Task: estimate the r2SCAN+rVV10, against HSE06's band edges result for interstitial H in Bi4SiSe7 (P-3m1).
Answer: formation energy of interstitial H⁺ at the valence-band top -1.09 eV

Q: What does DFT (r2SCAN) give for AlGeTe (0001) (No. 166)?
A: The ionization energy is 5.0 eV.

Task: estimate the hybrid DFT (HSE06) result for GaSb3O6 (Cmc21).
Answer: least vertical distance from the electrons' band to the next, near its edge, in HSE06, up to 5 eV 0.14 eV

Task: estimate the DFT (r2SCAN) result for ZnO<sub>2</sub> (No. 205).
Answer: density 5.59 g/cm³ and cohesive energy 3.27 eV/atom
Experiment gives ZnO2 (Pa-3) a density of 5.6 g/cm³ (cubic, X-ray density, Z = 4).

Task: estimate the r2SCAN+rVV10 result for CdI2-type PdTe<sub>2</sub>.
Answer: density 8.16 g/cm³, energy above competing phases -53 meV/atom, cohesive energy 3.47 eV/atom and states at Fermi level 0.47 per eV per atom
Experiment gives it a density of 8.3 g/cm³ (Cd(OH)2 (C6) type, single crystal, X-ray density).

Task: estimate the DFT (r2SCAN) result for InNi<sub>4</sub> (No. 87).
Answer: volume 12 Å³/atom

Q: What does r2SCAN+rVV10 give for NbB<sub>3</sub> (No. 15)?
A: The net magnetic moment is 0.0 μB/atom.

Q: What does DFT (r2SCAN) give for LaPd2Ga (Pnma)?
A: The volume is 20 Å³/atom.

Task: estimate the DFT (r2SCAN) result for the (211) surface of α-Ta5Si3 (I4/mcm).
Answer: work function 4.3 eV

Q: What does DFT (r2SCAN) give for PbTeO<sub>3</sub> (No. 76)?
A: The calculated band gap is 3.2 eV.

Task: estimate the DFT (r2SCAN) result for PbPd<sub>6</sub>Li (No. 225).
Answer: volume 16 Å³/atom

Q: What does DFT (r2SCAN) give for ZnZr<sub>2</sub> (116) (No. 139)?
A: The work function is 3.5 eV.

Q: What does r2SCAN+U give for CrLi<sub>4</sub>O<sub>4</sub> (No. 63)?
A: The shear modulus is 47 GPa and the Young's modulus is 120 GPa.

Q: What does DFT (r2SCAN) give for GaFe<sub>8</sub>Hf<sub>3</sub> (No. 160)?
A: The volume is 14 Å³/atom.

Q: What does DFT (r2SCAN) give for GeAs<sub>2</sub>Se<sub>4</sub> (No. 166)?
A: The electronic permittivity by r2SCAN is 32.58.

Q: What does r2SCANh give for InHf<sub>3</sub>N (No. 63)?
A: The density is 12.49 g/cm³ and the energy above competing phases is -34 meV/atom.